hafnium diboride (P6/mmm, #191), dissolved Sn, rich limits set by the pure elements or spontaneous vacancies, ignoring other compounds / r2SCAN (remark: this method missed its lab check; may not be converged with the cell's size; this route is in doubt) / equilibrium activation energy for diffusion by the Hf vacancy mechanism, relative to its most stable site (Hf-rich limit): 10.45 eV / equilibrium activation energy Q for diffusion via Hf vacancies in the B-rich limit, measured from its lowest-energy site: 6.47 eV
hafnium monocarbide (Fm-3m, #225), dissolved Sb, rich limits set by the pure elements or spontaneous vacancies, ignoring other compounds / PBEsol on r²SCAN geometries (remark: the same calculation in r2SCAN missed its lab check; this route is in doubt) / equilibrium activation energy for diffusion by the Hf vacancy mechanism, relative to its most stable site (Hf-rich limit): 12.61 eV / equilibrium activation energy Q for diffusion via Hf vacancies in the C-rich limit, measured from its lowest-energy site: 10.22 eV